First-principles data

We ran HSE06 on C2H4N4O2S2 [P21/c] and found that its theoretical min. direct gap is 4.27 eV and its theoretical E_g^SOC is 4.25 eV. We ran HSE06 on H₄Li₂Pt [I4/mmm] and found that its theoretical min. direct gap is 3.30 eV, its theoretical E_g^SOC is 2.82 eV and its theoretical direct band gap with SOC is 3.06 eV. When LaN₃Ta [C2/m] is calculated with HSE06, the theoretical min. direct gap is 2.75 eV, the theoretical E_g^SOC is 2.54 eV and the theoretical direct band gap with SOC is 2.74 eV. We ran HSE06 on Bi6TiV2O16 [C2] and found that its theoretical min. direct gap is 3.47 eV, its theoretical E_g^SOC is 3.39 eV and its theoretical direct band gap with SOC is 3.39 eV. When barium squarate [I4/mcm] is calculated with HSE06, the theoretical min. direct gap is 4.26 eV and the theoretical E_g^SOC is 4.15 eV. We ran HSE06 on iridium(III) sulfide [Pbcn] and found that its theoretical min. direct gap is 1.82 eV, its theoretical E_g^SOC is 1.70 eV and its theoretical direct band gap with SOC is 1.74 eV. When chalcopyrite beryllium silicon nitride is calculated with HSE06, the theoretical min. direct gap is 4.87 eV and the theoretical E_g^SOC is 4.87 eV. When C₁₉H₁₃N₅O₂ [Cc] is calculated with HSE06, the theoretical min. direct gap is 4.54 eV and the theoretical E_g^SOC is 4.54 eV.